ωB97M-V/SMD//B3LYP-D4 with no outer waters and a literature proton hydration energy predicts that the aqueous half-reaction [CuF4(H2O)2]⁻ + e⁻ ⇌ [CuF4]²⁻ + 2 H2O (remark: this method missed its lab check; the method's mean absolute error on like measurements is 0.49 V) has a standard redox potential (vs. SHE) of 2.33 V. PBE0-D3(BJ)/SMD//B3LYP-D4 with no outer waters predicts that the [TeO₂F₄]²⁻ + 2 H⁺ + 2 e⁻ ⇌ [TeOF₄]²⁻ + H₂O couple in water (remark: the same calculation in ωB97M-V/SMD missed its lab check; the method's mean absolute error on like measurements is 0.38 V) has a standard redox potential (vs. SHE) of 1.14 V. PBE0-D3(BJ)/SMD//B3LYP-D4 with no outer waters and a literature proton hydration energy predicts that the aqueous half-reaction [GeCl2(OH)2(H2O)] + 2 e⁻ ⇌ [GeCl2(OH)2]²⁻ + H2O (remark: the same calculation in ωB97M-V/SMD missed its lab check; the method's mean absolute error on like measurements is 0.38 V) has a standard redox potential (vs. SHE) of -0.47 V. LC-ωPBE-D3(BJ)/SMD//B3LYP-D4 with no outer waters and a literature proton hydration energy gives the one-electron reductive loss of 3 H₂O from aqueous [Cu(C₈H₄O₄)(H₂O)₅] giving [Cu(C₈H₄O₄)(H₂O)₂]⁻ (ligand, in any protonation state: phthalate) (remark: the same calculation in ωB97M-V/SMD missed its lab check; the method's mean absolute error on like measurements is 0.44 V) a standard redox potential (vs. SHE) of 0.47 V. PBE0-D3(BJ)/SMD//B3LYP-D4 with no outer waters predicts that the aqueous half-reaction [MoOF(OH)3(H2O)]⁻ + H⁺ + e⁻ ⇌ [MoF(OH)4(H2O)]⁻ (remark: the same calculation in ωB97M-V/SMD missed its lab check; the method's mean absolute error on like measurements is 0.38 V) has a standard redox potential (vs. SHE) of -0.59 V. ωB97M-V/C-PCM//B3LYP-D4 with no outer waters and a literature proton hydration energy predicts that the aqueous half-reaction [As(C2O4)(OH)4]⁻ + 2 e⁻ ⇌ [AsO2(C2O4)]³⁻ + 2 H2O (ligand, in any protonation state: oxalate) (remark: the same calculation in ωB97M-V/SMD missed its lab check) has a standard redox potential (vs. SHE) of -0.66 V. PBE0-D3(BJ)/SMD//B3LYP-D4 with 12 explicit outer waters gives the aqueous half-reaction [CeF3(H2O)5]⁺ + e⁻ ⇌ [CeF3(H2O)4] + H2O (remark: the method's mean absolute error on like measurements is 0.19 V) a standard redox potential (vs. SHE) of 1.43 V. ωB97M-V/SMD//B3LYP-D4 with 12 explicit outer waters gives the aqueous half-reaction [As(HPO4)(OH)4]⁻ + 2 e⁻ ⇌ [AsO(PO4)(OH)]³⁻ + 2 H2O (ligand, in any protonation state: phosphate) (remark: the method's mean absolute error on like measurements is 0.19 V) a standard redox potential (vs. SHE) of 0.08 V. PBE0-D3(BJ)/SMD//B3LYP-D4 with no outer waters and a literature proton hydration energy predicts that the [WF₅(H₂O)]/[WF₅(H₂O)]⁻ redox pair in water (remark: the same calculation in ωB97M-V/SMD missed its lab check; the method's mean absolute error on like measurements is 0.38 V) has a standard redox potential (vs. SHE) of -0.19 V. ωB97M-V/SMD//B3LYP-D4 with no outer waters gives the aqueous reduction half-cell reaction [WOCl(OH)₂(H₂O)₂] + H⁺ + e⁻ ⇌ [WCl(OH)₃(H₂O)₂] (remark: this method missed its lab check; the method's mean absolute error on like measurements is 0.49 V) a standard redox potential (vs. SHE) of -0.57 V. PBE0-D3(BJ)/SMD//B3LYP-D4 with 12 explicit outer waters predicts that the half-cell reaction [As(C₆H₄O₂)(OH)₄]⁻ + 2 H⁺ + 2 e⁻ ⇌ [AsO(C₆H₄O₂)]⁻ + 3 H₂O (aqueous) (ligand, in any protonation state: catecholate) (remark: the method's mean absolute error on like measurements is 0.19 V) has a standard redox potential (vs. SHE) of 0.49 V. r2SCAN-D4/SMD//B3LYP-D4 with no outer waters gives the aqueous redox couple [WOCl(OH)₃(H₂O)]⁻/[WCl(OH)₄(H₂O)]⁻, written as [WOCl(OH)₃(H₂O)]⁻ + H⁺ + e⁻ ⇌ [WCl(OH)₄(H₂O)]⁻ (remark: the same calculation in ωB97M-V/SMD missed its lab check; the method's mean absolute error on like measurements is 0.26 V) a standard redox potential (vs. SHE) of -1.13 V.